Computed values

At the PBEsol at r2SCAN's lattice level, a C–Sr defect pair (CO–SrHf) in ferroelectric orthorhombic hafnium oxide (charge -1, at a 3-fold site of O, C1 symmetry) shows a length of the defect's C-O bond of 1.452 Å.
At the r2SCAN+rVV10 level, a C atom (in CO; bonded to O, and to 3 Co of the surface) of reacted COS (split into CO (on Co) and S (on Co)) on pristine Co(0001) (coverage 1.19 per nm²) (remark: other products may be lower) shows a C–O bond length of 1.18 Å, a distance from C to the nearest surface Co atom of 1.96 Å, a d_max(C–Co) to the surface of 2.01 Å and a vertical distance above the highest heavy atom of the adsorbate-free surface of 1.5 Å.